Computed values

According to PET-OMAD-S (machine-learned potential), a neutral Si-on-Ge antisite in WGeSi (C2/m) (36-atom cell, from the pure elements) has a formation energy E$_{f}$ of -0.57 eV.
According to DFT (PBE), a neutral Se vacancy (next to 3 Cd and 1 Zn) in ZnCd2Se2Te (P3m1) (24-atom cell, from the pure elements) (remark: doubtful) has a formation energy E$_{f}$ of 2.76 eV.
According to DFT (PBE), a neutral Pb vacancy in AgPb (Pm-3m) (32-atom cell, Ag-rich) has a formation energy E$_{f}$ of 0.61 eV.
At the PET-OMAD-S (machine-learned potential) level, a Se$_{S}$[0] center in ordered PbS$_{0.5}$Se$_{0.5}$ (No. 166) (supercell size: 28 atoms, reference: pure elements) shows a formation energy E$_{f}$ of 0.06 eV.
At the DFT-LDA level, a Te$_{W}$[0] center (site 2 of 3) in ordered W$_{0.75}$Mo$_{0.25}$Se$_{1.25}$Te$_{0.75}$ (No. 156) (supercell size: 36 atoms, reference: pure elements) (remark: doubtful: it includes the strain energy of another functional's geometry) shows a formation energy E$_{f}$ of 3.13 eV.
According to DFT (PBEsol), a Zn$_{i}$[0] center in ordered Mg$_{0.5}$Zn$_{0.5}$Se (No. 156) (supercell size: 36 atoms, reference: pure elements) has a formation energy E$_{f}$ of 1.87 eV.
According to DFT (PBEsol), a neutral Sb vacancy in GaBAsSb (R3m) (28-atom cell, from the pure elements) has a formation energy E$_{f}$ of 3.95 eV.
According to DFT (PBEsol), a H$_{i}$[0] center in GeSi$_{11}$ (No. 156) (48-atom cell, Si-rich growth conditions) (remark: doubtful: it includes the strain energy of another functional's geometry) has a formation energy E$_{f}$ of 1.24 eV.